First-principles data

r²SCAN+rVV10 run on RbLi₂AsI₆ (space group R3̄) finished: heat of formation = -0.94 eV/atom
r²SCAN+rVV10 run on C₁₂H₁₂N₂O₄ (space group P1̄) finished: heat of formation = -0.35 eV/atom
r²SCAN+rVV10 run on Rb3Sr2PaS6 (space group C2/m) finished: heat of formation = -2.01 eV/atom
r²SCAN+rVV10 run on KYGe₂Br₈ (space group P1̄) finished: heat of formation = -1.28 eV/atom
r2SCAN meta-GGA run on PrOs₂B₂ (space group Fddd) finished: heat of formation = -0.49 eV/atom
r2SCAN meta-GGA run on NiCuBi2 (space group P-3m1) finished: heat of formation = 0.06 eV/atom
r²SCAN+rVV10 run on C₁₅H₁₁N₃O₆ (space group P1̄) finished: heat of formation = -0.28 eV/atom
r²SCAN+rVV10 run on RbLi₂VS₄ (space group Ama2) finished: heat of formation = -1.32 eV/atom
r²SCAN+rVV10 run on CuSn(NH₃)₂(OH)₆ (space group P1̄) finished: heat of formation = -0.93 eV/atom
r2SCAN meta-GGA run on NiZr₆N₄ (space group Cmcm) finished: heat of formation = -1.54 eV/atom
r2SCAN meta-GGA run on Y₄Cu₂In₅ (space group P2/m) finished: heat of formation = -0.49 eV/atom
r2SCAN meta-GGA run on Ge2Nb2O7 (space group P21) finished: heat of formation = -2.21 eV/atom
r²SCAN+rVV10 run on Sr₂AgAu₃Bi₄ (space group P4̄m2) finished: heat of formation = -0.44 eV/atom
r2SCAN meta-GGA run on CaAu₄Ga₄ (space group P4₂/nmc) finished: heat of formation = -0.38 eV/atom
r²SCAN+rVV10 run on CaAg₄Br₈ (space group R3̄m) finished: heat of formation = -0.76 eV/atom
r2SCAN meta-GGA run on YZrZn₄ (space group F4̄3m) finished: heat of formation = -0.32 eV/atom
r²SCAN+rVV10 run on KTl2AgCl4 (space group Imma) finished: heat of formation = -1.30 eV/atom
r2SCAN meta-GGA run on V3CoNi4 (space group I4/mmm) finished: heat of formation = -0.16 eV/atom
r²SCAN+rVV10 run on C₆H₆N₄S₂ (space group P2₁/c) finished: heat of formation = -0.02 eV/atom
r2SCAN meta-GGA run on ScTi₂NiIr₂Al₃ (space group Amm2) finished: heat of formation = -0.85 eV/atom
r2SCAN meta-GGA run on Sc₅ON₄ (space group Immm) finished: heat of formation = -2.45 eV/atom
r²SCAN+rVV10 run on ordered BiSeI₀.₅Cl₀.₅ (space group P3m1) finished: heat of formation = -0.64 eV/atom
r2SCAN meta-GGA run on Zn4GaAl7 (space group P-3m1) finished: heat of formation = 0.04 eV/atom
r2SCAN meta-GGA run on RbCdZrF7 (space group Cmcm) finished: heat of formation = -3.44 eV/atom